orthorhombic BiPS₄ [Ibca] by r2SCAN+rVV10 -> density-of-states mass of conduction electrons 0.54 mₑ, conduction band effective density of states Nc at 300 K 1e+19 cm^-3, energy distance from the lowest conduction band to the next 0.03 eV, effective hole mass 2.3 mₑ, effective hole mass for density of states calculations 3.9 mₑ, VB effective density of states at 300 K 1.9e+20 cm^-3
C5H3Ag2N2O5V [P-1] by r2SCAN+rVV10 -> density-of-states mass of conduction electrons 6.0 mₑ, conduction band effective density of states Nc at 300 K 3.7e+20 cm^-3, energy distance from the lowest conduction band to the next 0.05 eV, effective hole mass 26 mₑ, effective hole mass for density of states calculations 9.6 mₑ, VB effective density of states at 300 K 7.5e+20 cm^-3
monoclinic C₄H₃KN₂O₄ [C2/c] by r2SCAN+rVV10 -> density-of-states mass of conduction electrons 7.1 mₑ, conduction band effective density of states Nc at 300 K 4.7e+20 cm^-3, energy distance from the lowest conduction band to the next 0.00 eV, effective hole mass 14 mₑ, effective hole mass for density of states calculations 12 mₑ, VB effective density of states at 300 K 9.9e+20 cm^-3
SrCrHO2 [P4/mmm] by r2SCAN -> density-of-states mass of conduction electrons 2.7 mₑ, conduction band effective density of states Nc at 300 K 1.1e+20 cm^-3, energy offset of the next same-spin conduction band 1.36 eV, effective hole mass 2.9 mₑ, effective hole mass for density of states calculations 7.0 mₑ, VB effective density of states at 300 K 4.6e+20 cm^-3
cubic F₆MnTi [Fm3̄m] by r2SCAN+U -> density-of-states mass of conduction electrons 26 mₑ, conduction band effective density of states Nc at 300 K 3.3e+21 cm^-3, energy offset of the next same-spin conduction band 0.00 eV, effective hole mass 21 mₑ, effective hole mass for density of states calculations 22 mₑ, VB effective density of states at 300 K 2.6e+21 cm^-3
trigonal F₆IrKRb [P312] by r2SCAN -> density-of-states mass of conduction electrons 27 mₑ, conduction band effective density of states Nc at 300 K 3.4e+21 cm^-3, energy offset of the next same-spin conduction band 2.67 eV, effective hole mass for density of states calculations 38 mₑ, VB effective density of states at 300 K 5.9e+21 cm^-3, separation of the two highest valence bands in the VBM spin channel 0.00 eV
trigonal O₆OsRhSr [P312] by r2SCAN -> density-of-states mass of conduction electrons 3.4 mₑ, conduction band effective density of states Nc at 300 K 1.6e+20 cm^-3, energy offset of the next same-spin conduction band 0.00 eV, effective hole mass 12 mₑ, effective hole mass for density of states calculations 13 mₑ, VB effective density of states at 300 K 1.2e+21 cm^-3
monoclinic Na₄Ru(NO₂)₆·H₂O [C2/c] by r2SCAN -> density-of-states mass of conduction electrons 3.7 mₑ, conduction band effective density of states Nc at 300 K 1.8e+20 cm^-3, energy distance from the lowest conduction band to the next 0.01 eV, effective hole mass 37 mₑ, effective hole mass for density of states calculations 17 mₑ, VB effective density of states at 300 K 1.8e+21 cm^-3
tetragonal AlCoFeO₄ [P4₁] by r2SCAN+U -> density-of-states mass of conduction electrons 15 mₑ, conduction band effective density of states Nc at 300 K 1.5e+21 cm^-3, energy offset of the next same-spin conduction band 0.00 eV, E_CBM(opposite spin) − E_CBM 1.00 eV, effective hole mass 1.8 mₑ, effective hole mass for density of states calculations 1.2 mₑ
orthorhombic BaNb₈O₁₄ [Pbam] by r2SCAN -> density-of-states mass of conduction electrons 1.6 mₑ, conduction band effective density of states Nc at 300 K 5.1e+19 cm^-3, energy distance from the lowest conduction band to the next 0.11 eV, effective hole mass 3.4 mₑ, effective hole mass for density of states calculations 7.6 mₑ, VB effective density of states at 300 K 5.3e+20 cm^-3
monoclinic DyNa₃S₆Tb₂ [C2/m] by r2SCAN -> density-of-states mass of conduction electrons 1.4 mₑ, conduction band effective density of states Nc at 300 K 4e+19 cm^-3, energy distance from the lowest conduction band to the next 0.42 eV, effective hole mass 1.1 mₑ, effective hole mass for density of states calculations 2.1 mₑ, VB effective density of states at 300 K 7.7e+19 cm^-3
triclinic C₁₀H₁₄B₂CdCl₄N₂O₄ [P1̄] by r2SCAN+rVV10 -> density-of-states mass of conduction electrons 12 mₑ, conduction band effective density of states Nc at 300 K 1.1e+21 cm^-3, energy distance from the lowest conduction band to the next 0.00 eV, effective hole mass 19 mₑ, effective hole mass for density of states calculations 12 mₑ, VB effective density of states at 300 K 1e+21 cm^-3
monoclinic Mn₂O₁₂S₃ [C2/c] by r2SCAN+U -> density-of-states mass of conduction electrons 1.9 mₑ, conduction band effective density of states Nc at 300 K 6.7e+19 cm^-3, energy offset of the next same-spin conduction band 0.14 eV, E_CBM(opposite spin) − E_CBM 2.49 eV, effective hole mass 12 mₑ, effective hole mass for density of states calculations 6.1 mₑ
monoclinic Cl₆CsMnNi [C2] by r2SCAN+U+rVV10 -> density-of-states mass of conduction electrons 7.7 mₑ, conduction band effective density of states Nc at 300 K 5.3e+20 cm^-3, energy offset of the next same-spin conduction band 2.25 eV, effective hole mass 22 mₑ, effective hole mass for density of states calculations 13 mₑ, VB effective density of states at 300 K 1.2e+21 cm^-3
tetragonal Cs₄SSe [P4/mmm] by r2SCAN+rVV10 -> density-of-states mass of conduction electrons 0.35 mₑ, conduction band effective density of states Nc at 300 K 5.2e+18 cm^-3, energy distance from the lowest conduction band to the next 0.47 eV, effective hole mass 2.7 mₑ, effective hole mass for density of states calculations 6.6 mₑ, VB effective density of states at 300 K 4.2e+20 cm^-3
monoclinic Cl₄HgKRb [P2₁/m] by r2SCAN+rVV10 -> density-of-states mass of conduction electrons 0.68 mₑ, conduction band effective density of states Nc at 300 K 1.4e+19 cm^-3, energy distance from the lowest conduction band to the next 0.60 eV, effective hole mass 1.6 mₑ, effective hole mass for density of states calculations 7.7 mₑ, VB effective density of states at 300 K 5.3e+20 cm^-3
C6H16Br4CuN2 [P-1] by r2SCAN+rVV10 -> density-of-states mass of conduction electrons 14 mₑ, conduction band effective density of states Nc at 300 K 1.3e+21 cm^-3, energy offset of the next same-spin conduction band 4.18 eV, effective hole mass 4.6 mₑ, effective hole mass for density of states calculations 7.5 mₑ, VB effective density of states at 300 K 5.2e+20 cm^-3
Rb2AuSbS4 [Pbcm] by r2SCAN+rVV10 -> density-of-states mass of conduction electrons 0.74 mₑ, conduction band effective density of states Nc at 300 K 1.6e+19 cm^-3, energy distance from the lowest conduction band to the next 0.00 eV, effective hole mass 0.88 mₑ, effective hole mass for density of states calculations 2.4 mₑ, VB effective density of states at 300 K 9.6e+19 cm^-3
monoclinic CrO₄Ta [P2/c] by r2SCAN+U -> density-of-states mass of conduction electrons 1.9 mₑ, conduction band effective density of states Nc at 300 K 6.4e+19 cm^-3, energy offset of the next same-spin conduction band 0.05 eV, effective hole mass 5.1 mₑ, effective hole mass for density of states calculations 4.6 mₑ, VB effective density of states at 300 K 2.5e+20 cm^-3
K2Cu3PdF12 [C2] by r2SCAN -> density-of-states mass of conduction electrons 8.4 mₑ, conduction band effective density of states Nc at 300 K 6.2e+20 cm^-3, energy offset of the next same-spin conduction band 0.01 eV, effective hole mass 35 mₑ, effective hole mass for density of states calculations 13 mₑ, VB effective density of states at 300 K 1.2e+21 cm^-3
triclinic C₁₁H₁₁CdNO₅ [P1̄] by r2SCAN+rVV10 -> density-of-states mass of conduction electrons 14 mₑ, conduction band effective density of states Nc at 300 K 1.3e+21 cm^-3, energy distance from the lowest conduction band to the next 0.23 eV, effective hole mass 12 mₑ, effective hole mass for density of states calculations 10 mₑ, VB effective density of states at 300 K 8.5e+20 cm^-3
Rb2NiWS4 [Fddd] by r2SCAN+rVV10 -> density-of-states mass of conduction electrons 1.7 mₑ, conduction band effective density of states Nc at 300 K 5.3e+19 cm^-3, energy distance from the lowest conduction band to the next 0.01 eV, effective hole mass 2.3 mₑ, effective hole mass for density of states calculations 3.1 mₑ, VB effective density of states at 300 K 1.4e+20 cm^-3
Ag3NbSe2S2 [Cmm2] by r2SCAN+rVV10 -> density-of-states mass of conduction electrons 2.2 mₑ, conduction band effective density of states Nc at 300 K 8.4e+19 cm^-3, energy distance from the lowest conduction band to the next 0.31 eV, effective hole mass 0.84 mₑ, effective hole mass for density of states calculations 1.0 mₑ, VB effective density of states at 300 K 2.7e+19 cm^-3
orthorhombic CrO₃ [Ama2] by r2SCAN+rVV10 -> density-of-states mass of conduction electrons 13 mₑ, conduction band effective density of states Nc at 300 K 1.2e+21 cm^-3, energy distance from the lowest conduction band to the next 0.42 eV, effective hole mass 2.5 mₑ, effective hole mass for density of states calculations 7.8 mₑ, VB effective density of states at 300 K 5.5e+20 cm^-3
monoclinic Cs₂Sc₂Se₆U [C2/m] by r2SCAN+rVV10 -> density-of-states mass of conduction electrons 10 mₑ, conduction band effective density of states Nc at 300 K 8.1e+20 cm^-3, energy offset of the next same-spin conduction band 0.15 eV, effective hole mass 6.3 mₑ, effective hole mass for density of states calculations 5.1 mₑ, VB effective density of states at 300 K 2.9e+20 cm^-3
monoclinic Cl₆FrNb [C2/c] by r2SCAN+rVV10 -> density-of-states mass of conduction electrons 6.0 mₑ, conduction band effective density of states Nc at 300 K 3.7e+20 cm^-3, energy distance from the lowest conduction band to the next 0.00 eV, effective hole mass 8.8 mₑ, effective hole mass for density of states calculations 13 mₑ, VB effective density of states at 300 K 1.1e+21 cm^-3
MgRhOsO6 [P42nm] by r2SCAN -> density-of-states mass of conduction electrons 2.7 mₑ, conduction band effective density of states Nc at 300 K 1.1e+20 cm^-3, energy offset of the next same-spin conduction band 0.00 eV, effective hole mass 3.0 mₑ, effective hole mass for density of states calculations 3.3 mₑ, VB effective density of states at 300 K 1.5e+20 cm^-3
C10H20F2N2O2Si2 [P21/c] by r2SCAN+rVV10 -> density-of-states mass of conduction electrons 8.0 mₑ, conduction band effective density of states Nc at 300 K 5.6e+20 cm^-3, energy distance from the lowest conduction band to the next 0.00 eV, effective hole mass 5.3 mₑ, effective hole mass for density of states calculations 6.7 mₑ, VB effective density of states at 300 K 4.4e+20 cm^-3
Sr2PoBr2 [P-3m1] by r2SCAN+rVV10 -> density-of-states mass of conduction electrons 0.53 mₑ, conduction band effective density of states Nc at 300 K 9.7e+18 cm^-3, energy distance from the lowest conduction band to the next 0.60 eV, effective hole mass 1.3 mₑ, effective hole mass for density of states calculations 2.9 mₑ, VB effective density of states at 300 K 1.3e+20 cm^-3
monoclinic F₅LiNaTl [C2/c] by r2SCAN -> density-of-states mass of conduction electrons 0.84 mₑ, conduction band effective density of states Nc at 300 K 1.9e+19 cm^-3, energy distance from the lowest conduction band to the next 1.50 eV, effective hole mass 8.6 mₑ, effective hole mass for density of states calculations 16 mₑ, VB effective density of states at 300 K 1.6e+21 cm^-3
tetragonal FrNa₂NbS₄ [I4̄2m] by r2SCAN+rVV10 -> density-of-states mass of conduction electrons 1.1 mₑ, conduction band effective density of states Nc at 300 K 3e+19 cm^-3, energy distance from the lowest conduction band to the next 0.21 eV, effective hole mass 2.0 mₑ, effective hole mass for density of states calculations 3.8 mₑ, VB effective density of states at 300 K 1.8e+20 cm^-3
trigonal BaCuF₆Na [P312] by r2SCAN -> density-of-states mass of conduction electrons 22 mₑ, conduction band effective density of states Nc at 300 K 2.6e+21 cm^-3, energy offset of the next same-spin conduction band 0.00 eV, effective hole mass 33 mₑ, effective hole mass for density of states calculations 21 mₑ, VB effective density of states at 300 K 2.5e+21 cm^-3